Calculated properties

With r2SCAN, we obtain for VNbO4 in P-421m (spins alternating (100) planes) (remark: doubtful: it includes the strain energy of another functional's geometry) an energy difference E − E_FM (reference initialized as FM) of 67.93 meV per V atom.
Calculations on a freestanding sheet of BiSbI₆ with r2SCAN yield an electron affinity of 3.92 eV.
Calculations on Sn₃Se₄Te₂ in P-3m1 (+2% (0001) biaxial strain, out-of-plane dimension fixed) with PBEsol+D3(BJ) (remark: doubtful: the k-mesh, or the interpolation on it, may be too coarse) yield an electronic DOS in a window of about ±0.2 eV centered on the Fermi energy of 0.266 states/eV per atom.
With HSE06@PBE, we obtain for ordered GaP₀.₈₇₅Sb₀.₁₂₅ in Cm a calculated minimum vertical band gap of 0.947 eV.
Calculations on LuFe₂Al₁₀ in Cmcm with PBE yield a calculated E_CBM − E_VBM over the mesh k-points only (may exceed the true E_g, taken as 0 if below 0.1 eV) of 0.00 eV.
Calculations on ordered ZnSe₀.₅Te₀.₅ in P3m1 with PBEsol yield a volumetric mass density of 5.566 g/cm³, an average distance from each atom to its closest neighbor of 2.492 Å, a lattice parameter a of 4.135 Å, a c-axis length of 6.796 Å and a closest interatomic contact involving zinc of 2.443 Å.
With PET-MAD-S 1.6 (machine-learned potential), we obtain for Ga₄AlNSb₄ in Cm a lowest zone-centre optic mode frequency (negative when imaginary) of -103.2 cm⁻¹.
Calculations on YAl₇N₈ in P3m1 with PBE yield a volumetric mass density of 3.531 g/cm³, an average distance from each atom to its closest neighbor of 1.926 Å, a lattice parameter a of 3.194 Å, a c-axis length of 20.74 Å and an average distance from the Y site to its 4 nearest neighbors of 2.174 Å.